Ge6SiC (P3m1), -1.5% biaxial strain in the (0001) plane by PBEsol => wavenumber of the lowest-lying optical phonon at the Brillouin zone centre (negative if imaginary) 49.85 cm^-1
NbTaCSe2 (No. 156) by LDA => volume per atom 16.3 Å^3/atom
Cd3Zn3Te5Se (Cm) by r²SCAN+rVV10 => calculated direct band gap 1.009 eV
Pd3Ir3Ge2Si (No. 174) by MS-PBEl => mean density of states in a window of roughly ±0.2 eV centred on EF 0.686 states/eV per atom
CuRuNb2 (No. 123) by HSE06 => volume per atom 15.0 Å^3/atom
Co2Ca2CSi (No. 12) by PBEsol+DMFT => calculated band gap 0.00 eV
Rb3BAs2 (No. 15) by B3PW91 => calculated band gap 2.50 eV
HgCu2SiS4 (No. 121) by PBEsol => bulk modulus 85 GPa
barium lutetium tantalate (No. 225) by BLYP => calculated direct band gap 3.503 eV
InLuLiCa (No. 216) by SevenNet-l3i5 (machine-learned potential) => volume per atom 26.4 Å^3/atom
GaTi4Ge (No. 123) by optB88-vdW (remark: doubtful: it includes the strain energy of another functional's geometry) => formation enthalpy -0.38 eV atom⁻¹
GeSiC (No. 44), ε_[100] = -1.5%, uniaxial by HSE06 => volume per atom 14.0 Å^3/atom
CdAgNaGeSe4 (No. 82), +1% axial strain along [100] at fixed cross-section by TASK => calculated band gap 2.05 eV
Ti2HfN2 (No. 71), at 7.5 GPa by HSE06 => wavenumber of the lowest-lying optical phonon at the Brillouin zone centre (negative if imaginary) 162.8 cm^-1
HfTaNi4Si4 (Cmmm) by HSE06 => mean density of states in a window of roughly ±0.2 eV centred on EF 0.336 states/eV per atom
ordered CdS0.4Se0.6 (No. 160), +0.5% equibiaxial strain in (0001) by vdW-DF2 => energy relative to the unstrained structure 0.233 meV per atom, mean biaxial stress (tension positive) 0.362 GPa